DFT results

- a-HfO2 (6.7 OH/nm²), bis(ethylcyclopentadienyl)ruthenium adsorbed on a full inhibitor layer of bis(dimethylamino)dimethylsilane (bound by SiMe2(NMe2)2 + H* → SiC4H12N* + C2H7N; 1.7 per nm²), less one molecule per cell,, 1.19 nm² cell: r2SCAN+rVV10 (remark: not checked against measurements; one patch of a glass that a learned potential made) molecular adsorption energy (negative if bound) -1.33 eV
- bare Cu(111), (ethylcyclopentadienyl)(pyrrolyl)ruthenium adsorbed on a full inhibitor layer of butanethiol (bound by BuSH → C4H9S* + ½ H2; 6.1 per nm²), less one molecule per cell,, 1.48 nm² cell: r2SCAN+rVV10 min. d(H···H) between adsorbate and inhibitor 2.17 Å, height of the precursor's Ru relative to the undisturbed layer's topmost non-H atom 2.4 Å, net charge of the adsorbed molecule by Bader charge analysis 0.00 e
- a-Al2O3 (7.2 OH/nm²), reaction C11H19O2* + H2 → Hthd + H* at a full inhibitor layer of 2,2,6,6-tetramethyl-3,5-heptanedione (enol) (bound by Hthd + OH* → C11H19O2* + H2O; 1.8 per nm²), 1.11 nm² cell, gas at 10 Pa: transition-state theory on rev-vdW-DF2//r2SCAN+rVV10 (remark: r2SCAN+rVV10 missed its lab check on layers' densities and losses; a higher saddle may lie on the way; crowded by its periodic images; one patch of a glass that a learned potential made; the slab has a lower form) log10(r_net / s⁻¹) per site at 150 °C, competing reactions neglected -20.4, log10(r_net / s⁻¹) per site at 250 °C, competing reactions neglected -16.0, log10(r_net / s⁻¹) per site at 350 °C, competing reactions neglected -13.0, log10(r_net / s⁻¹) per site at 450 °C, competing reactions neglected -10.8
- clean (110) facet of W, reaction [C4H10O3P]H* + MoF6 → [C4H10O3P]MoF5* + HF at a full inhibitor layer of butylphosphonic acid (bound by BuPO3H2 → PC4H10O3* + ½ H2; 5.4 per nm²), 1.48 nm² cell, gas at 10 Pa: transition-state theory on rev-vdW-DF2//r2SCAN+rVV10 (remark: not checked against measurements; an unconfirmed saddle; each molecule is taken to wait as the bound ion; its electronic state is in doubt; the adsorbed precursor is ionized, so this holds only at about one per cell; the separated products may be too high; with estimated vibrations) log10(r_net / s⁻¹) per site at 250 °C, competing reactions neglected 0.5, log10(r_net / s⁻¹) per site at 400 °C, competing reactions neglected 2.9, log10(r_net / s⁻¹) per site at 550 °C, competing reactions neglected 3.0
- amorphous MoO3 with 4.1 × 10¹⁴ OH/cm² (model of Mo native oxide), reaction O-H* + MoO2Cl2 → O-MoO2Cl* + HCl at a full inhibitor layer of ethanol (bound by EtOH + OH* → C2H5O* + H2O; 3.4 per nm²), 1.46 nm² cell, gas at 10 Pa: transition-state theory on rev-vdW-DF2//r2SCAN+rVV10 (remark: not checked against measurements; from a constrained structure, not a true saddle; one patch of a glass that a learned potential made; with estimated vibrations) log10 of the rate constant from the adsorbed state in s⁻¹ at 400 °C 6.6
- clean TiN (100) facet, reaction W(CO)6 → W(CO)5* + CO* at a full inhibitor layer of aniline (bound by aniline → C6H6N* + ½ H2; 4.5 per nm²), 1.78 nm² cell: r2SCAN+rVV10 (remark: an unconfirmed saddle) W–C distance between the reacting atoms in the transition state 3.17 Å, C–Ti distance between the reacting atoms in the transition state 4.84 Å
- a-SiO2 (4.1 OH/nm²), reaction O-H* + RuO4 → O-RuO3(OH)* at a full inhibitor layer of (dimethylamino)dimethyl(octyl)silane (bound by SiMe2(nOct)(NMe2) + H* → SiC10H23* + C2H7N; 2.8 per nm²), 1.45 nm² cell, gas at 10 Pa: transition-state theory on HSE06-D3(BJ)//r2SCAN+rVV10 (remark: not checked against measurements; an unconfirmed saddle; one patch of a glass that a learned potential made; the slab has a lower form; with estimated vibrations) log10 of the rate constant from the adsorbed state in s⁻¹ at 250 °C -8.1
- bare Ru(0001), reaction RuO4 → RuO3* + O* at a full inhibitor layer of ethanethiol (bound by EtSH → C2H5S* + ½ H2; 6.3 per nm²), 1.57 nm² cell, gas at 10 Pa: transition-state theory on r2SCAN+rVV10 (remark: not checked against measurements; each molecule is taken to wait as the bound ion; from a constrained structure, not a true saddle; the inhibitors move aside, over an unknown barrier; the rate leaves out the wait in a deeper state, so may be far too fast; the top may be a constrained point on the way into the layer; with estimated vibrations) log10 of the reactive sticking coefficient at 250 °C -0.7